Computed values

We ran HISS on the (110) surface of Mg3TiNi4 (space group P4/mmm) (4.2 Å film) (remark: doubtful: it includes the strain energy of another functional's geometry) and found that its surface energy is 1.39 J/m². When PdAu4In(100) surface (space group C2/m) (film thickness 8.7 Å) is calculated with DFT (LDA) (remark: doubtful: it includes the strain energy of another functional's geometry), the surface energy is 1.67 J/m². We ran DFT (LDA) on Zr3ZnO(110) surface (space group Cmcm) (film thickness 9.7 Å) (remark: doubtful: it includes the strain energy of another functional's geometry) and found that its surface energy is 2.31 J/m². We ran PET-MAD-S 1.6 (machine-learned potential) on C11b Zr2Cu(110) surface (film thickness 6.8 Å) and found that its surface energy is 1.89 J/m². When IrNi2(001) surface (space group I4/mmm) (film thickness 20.6 Å) is calculated with DFT-r2SCAN, the surface energy is 2.37 J/m². When Sc5RhGa4(110) surface (space group P4/mmm) (film thickness 7.0 Å) is calculated with MACE-MPA-0 (machine-learned potential), the surface energy is 1.20 J/m². When the (110) surface of ScVFe2 (space group P4/mmm) (10.3 Å film) is calculated with DFT (LDA) (remark: doubtful: it includes the strain energy of another functional's geometry), the surface energy is 2.41 J/m². We ran PET-MAD-S 1.6 (machine-learned potential) on MgY3Ir2(110) surface (space group P4/mmm) (film thickness 9.8 Å) and found that its surface energy is 1.22 J/m². We ran PET-OMat-S (machine-learned potential) on YGa4(100) surface (space group Imma) (film thickness 8.8 Å) and found that its surface energy is 0.73 J/m². When Al5PAsSb3(010) surface (space group Imm2) (film thickness 8.4 Å) is calculated with DFT-PBEsol, the surface energy is 0.67 J/m². We ran optB88-vdW on Sc3IrGa5(10-10) surface (space group P-62m) (film thickness 22.8 Å) (remark: doubtful: it includes the strain energy of another functional's geometry) and found that its surface energy is 1.58 J/m². We ran DFT-HSE06 on Sc3Ru2NiSn3(10-10) surface (space group P-62m) (film thickness 19.2 Å) (remark: doubtful: it includes the strain energy of another functional's geometry) and found that its surface energy is 1.66 J/m². When TlCuHfS3(110) surface (space group Cmcm) (film thickness 7.1 Å) is calculated with DFT-r2SCAN, the surface energy is 0.52 J/m². We ran DFT-HSE06 on Sr3Mg2Zn7(100) surface (space group C2/m) (film thickness 14.0 Å) (remark: doubtful: it includes the strain energy of another functional's geometry) and found that its surface energy is 0.67 J/m². We ran SevenNet-0 (machine-learned potential) on Ag4TeO5(100) surface (space group I4/m) (film thickness 12.4 Å) and found that its surface energy is 0.61 J/m². When the (11-20) surface of TiTaW (space group P3m1) (9.0 Å film) is calculated with vdW-DF (remark: doubtful: it includes the strain energy of another functional's geometry), the surface energy is 2.33 J/m².